formula  space group  case  functional  remark  highest optical phonon frequency at Γ [cm^-1]
IrPSe  P2_13, No. 198  -  vdW-DF2  without LO-TO splitting  374
CsKRb2Li4Te4  I4mm, No. 107  biaxial ε_∥ = +0.75%, (001) plane  DFT-r2SCAN  without LO-TO splitting  315
Cs2AcLaSeS3  Pm, No. 6  -  DFT-PBEsol  without LO-TO splitting  232
CsSnH  Ama2, No. 40  +2.25% shear deformation between [010] and [100]  DFT (LDA)  without LO-TO splitting  1517